Calculated properties

DFT (r2SCAN) predicts that an In atom (bonded to 5 O; 3.91 Å from the defect) at an O vacancy (charge 0; the missing O was bonded to 3 In and 1 Zn; nearest metals In at 1.9 Å, In at 2.2 Å, Zn at 2.5 Å, In at 2.6 Å and Ga at 3.2 Å) in amorphous In-Ga-Zn oxide (In:Ga:Zn = 4:1:1) (remark: not checked against measurements; a learned potential made the glass; with the core hole its sign may differ) has an initial-state In 1s core-level binding energy shift relative to the In average in the defect-free film of -0.12 eV and an initial-state In 1s core-level shift (CLS) from the same atom's binding energy in the pristine structure of -0.20 eV. DFT (r2SCAN) gives an In atom (bonded to 6 O; 3.36 Å from the defect) at an O vacancy (charge +2; the missing O was bonded to 2 In and 1 Ga; nearest metals Ga at 2.6 Å, In at 2.6 Å, In at 2.8 Å, In at 3.2 Å and In at 3.4 Å) in In-Ga-O in the amorphous phase (In:Ga at. ratio 2:1) (remark: not checked against measurements; a learned potential made the glass; includes a lasting rearrangement of the glass; without the cell's charged background, about 0.2 eV higher per unit of positive charge; with the core hole its sign may differ) an initial-state In 1s core-level binding energy shift relative to the In average in the defect-free film of 0.14 eV and an initial-state In 1s core-level shift (CLS) from the same atom's binding energy in the pristine structure of -0.07 eV. DFT (r2SCAN) gives an In atom (bonded to 4 O; 3.29 Å from the defect) at an O vacancy holding one H (charge +1; as H on metal; the missing O was bonded to 1 In, 2 Ga and 1 Zn; nearest metals Ga at 1.9 Å, In at 2.4 Å, Zn at 2.5 Å, Ga at 2.6 Å and Ga at 3.5 Å) in amorphous indium gallium zinc oxide with an atomic ratio of In:Ga:Zn = 3:2:1 (remark: not checked against measurements; a learned potential made the glass; without the cell's charged background, about 0.2 eV higher per unit of positive charge; with the core hole its sign may differ) an initial-state In 1s core-level binding energy shift relative to the In average in the defect-free film of 0.44 eV and an initial-state In 1s core-level shift (CLS) from the same atom's binding energy in the pristine structure of 0.01 eV. DFT (r2SCAN) gives an In atom (neighbours O at 2.12, 2.14, 2.14, 2.16, 2.22 and 2.43 Å; nearest metal Ga at 3.09 Å; 3.91 Å from the defect) at interstitial H (charge +1; as a hydroxyl; nearest metals Ga at 2.5 Å, Ga at 2.6 Å, In at 2.8 Å, Ga at 2.8 Å and Ga at 2.8 Å) in In-Ga-O in the amorphous phase (In:Ga at. ratio 1:5) (remark: not checked against measurements; a learned potential made the glass; includes a lasting rearrangement of the glass; without the cell's charged background, about 0.2 eV higher per unit of positive charge; with the core hole its sign may differ) an initial-state In 1s core-level binding energy shift relative to the In average in the defect-free film of -0.39 eV and an initial-state In 1s core-level shift (CLS) from the same atom's binding energy in the pristine structure of 0.18 eV. DFT (r2SCAN) gives an In atom (bonded to 5 O; 3.67 Å from the defect) at an O vacancy with one H 4.1 Å away (charge +1; as H on metal; the missing O was bonded to 2 Ga and 1 Zn; the metals nearest to the vacant site are Zn at 2.0 Å, Ga at 2.5 Å, Ga at 3.3 Å, In at 3.6 Å and In at 3.7 Å) in reduced-density amorphous InGaZnO4 (ρ = 4.75 g cm⁻³) (remark: not checked against measurements; a learned potential made the glass; includes a lasting rearrangement of the glass; without the cell's charged background, about 0.2 eV higher per unit of positive charge; with the core hole its sign may differ) an initial-state In 1s core-level binding energy shift relative to the In average in the defect-free film of 0.04 eV and an initial-state In 1s core-level shift (CLS) from the same atom's binding energy in the pristine structure of 0.24 eV. DFT (r2SCAN) predicts that an In atom (bonded to 6 O; to 7 O without the defect; 2.44 Å from the defect) at an O vacancy (charge +2; the missing O was bonded to 3 In and 1 Zn; nearest metals In at 2.2 Å, In at 2.4 Å, In at 2.4 Å, Zn at 2.9 Å and Ga at 3.5 Å) in amorphous indium gallium zinc oxide with an atomic ratio of In:Ga:Zn = 2:1:1 (remark: not checked against measurements; a learned potential made the glass; includes a lasting rearrangement of the glass; without the cell's charged background, about 0.2 eV higher per unit of positive charge; with the core hole its sign may differ) has an initial-state In 1s core-level binding energy shift relative to the In average in the defect-free film of -0.03 eV and an initial-state In 1s core-level shift (CLS) from the same atom's binding energy in the pristine structure of 0.34 eV. DFT (r2SCAN) predicts that an In atom (bonded to 5 O; to 6 O without the defect; 2.17 Å from the defect) at an O vacancy (charge +2; the missing O was bonded to 2 In and 2 Zn; nearest metals In at 2.0 Å, In at 2.2 Å, Zn at 2.6 Å, Zn at 2.9 Å and Zn at 3.1 Å) in amorphous In-Ga-Zn oxide (In:Ga:Zn = 3:1:1) (remark: not checked against measurements; a learned potential made the glass; includes a lasting rearrangement of the glass; without the cell's charged background, about 0.2 eV higher per unit of positive charge; with the core hole its sign may differ) has an initial-state In 1s core-level binding energy shift relative to the In average in the defect-free film of -0.10 eV and an initial-state In 1s core-level shift (CLS) from the same atom's binding energy in the pristine structure of 0.40 eV. DFT (r2SCAN) predicts that an In atom (bonded to 5 O; 3.64 Å from the defect) at interstitial H (charge +1; as a hydroxyl; nearest metals Zn at 2.4 Å, In at 2.6 Å, Zn at 2.8 Å, In at 2.9 Å and In at 2.9 Å) in In-Zn-O in the amorphous phase (In:Zn at. ratio 2:1) (remark: not checked against measurements; a learned potential made the glass; without the cell's charged background, about 0.2 eV higher per unit of positive charge; with the core hole its sign may differ) has an initial-state In 1s core-level binding energy shift relative to the In average in the defect-free film of 0.10 eV and an initial-state In 1s core-level shift (CLS) from the same atom's binding energy in the pristine structure of 0.13 eV.